Computed values

the coincidence interface of Si-terminated NiSi2(111) with O-terminated α-quartz SiO2(0001) (coincidence-site match of 7:4 surface cells, θ = 19.1°, SiO₂ strain 2.4%, 2.4%) was studied in RPBE (remark: not checked against measurements; an idealized interface; a lower structure may exist; the partner has distorted; the bare oxygen-rich face may have a lower form), where its Wcl inside NiSi₂ (interfacial NiSi₂ layer stays attached) equals 1.99 J/m^2.